The (0001) surface of CoIr2 [P-6m2] (slab: large) was studied in DFT-r2SCAN, where its H₂O adsorption energy (r2SCAN) equals -0.47 eV.
Ta₆Hf₃Ge₂C₇ [P3m1, #156] was studied in r2SCAN+rVV10, where its atomic volume equals 13.0 A^3/atom.
Bi₃In₂Ba₂ [C2/m, #12] was studied in r2SCAN+rVV10, where its magnetization M equals 0.00 μ_B/atom.
Within HSEsol, Zn₂₉GeTe₂₄S₆ [C2, #5] is found to have an atomic volume of 26.2 A^3/atom.
PdPtSi2 [P21/m] was studied in DFT-r2SCAN, where its compression modulus equals 175 GPa.
Within DFT-r2SCAN, ScIr7 [Fm-3m] is found to have an E_f of -0.39 eV atom⁻¹.
Within DFT-r2SCAN, Ga₂S₃ [Iba2, #45] is found to have an E_f of -0.76 eV atom⁻¹. In experiments on Ga2S3 (Cc), the formation enthalpy is -122.8 kcal/mol (298 K).
Within DFT-r2SCAN, the (104) surface of Sr2CdS2F2 [P42/nmc] is found to have an ionization potential of 4.21 eV.
AlGaTbNdO₆ [P-1, #2] was studied in DFT-HSE06 (remark: without LO-TO splitting), where its top zone-centre optical mode equals 723 cm⁻¹.
Hf₃CO₄ [R-3m, #166] was studied in DFT-r2SCAN, where its r2SCAN electronic dielectric constant equals 7.33.
SnBeZnSiN₄ [Pc, #7] was studied in DFT-HSE06, where its computed electronic band gap equals 3.61 eV.
Within HSE06+D3, Ge₂As₂S₆ClF [P3, #143] is found to have a magnetization M of 0.00 μ_B/atom.
Within DD-r2SCANH with spin-orbit coupling, CdZn3O4 [P21] is found to have an excess of the smallest direct bandgap over the fundamental bandgap at the DD-r2SCANH level of 0.00 eV.
Ni16GaSi31 [R3m] was studied in DFT-r2SCAN, where its atomic volume equals 13.2 A^3/atom.
Within r2SCAN+U, without spin-orbit coupling, at 300 K, BaSrCoUO6 [P-1] is found to have a DOS effective mass of electrons mde of 39.17 m₀ and a hole DOS mass of 2.98 m₀.
Within DFT-r2SCAN, the (100) facet of Al₆ZnOs₄Si [P1, #1] (remark: may be polar) is found to have a surface energy of 2.16 J m⁻².
phenakite-type Be₂GeO₄ was studied in DFT-r2SCAN, where its modulus of rigidity equals 88 GPa and its Young's modulus E equals 225 GPa.
WTiO₅ [Cc, #9] was studied in DFT-r2SCAN, where its compression modulus equals 39 GPa.
ZnCuThBaSi₂ [P2₁/m, #11] was studied in DFT-r2SCAN, where its compression modulus equals 74 GPa.
Al₂SbSe [R3m, #160] was studied in r2SCAN+D4, where its sliding barrier ΔE_slide equals 1.46 meV/Å^2 and its sliding energy barrier (higher value if there are two interlayer gaps) equals 1.46 meV/Å^2.
Within DFT-r2SCAN, Tl₂Si₄O₉ [P6₃/m, #176] is found to have a magnetization M of 0.00 μ_B/atom.
Cr5S8 [C2/m] was studied in DFT-r2SCAN, where its atomic volume equals 19.7 A^3/atom.
Within DFT-r2SCAN, the (01-12) facet of Zr₂CaN₃ [P-3m1, #164] is found to have a work function φ of 1.92 eV.
Within r2SCAN+rVV10, the (11-1) surface of Li7VAs4 [C2/c] is found to have a surface energy of 0.75 J m⁻².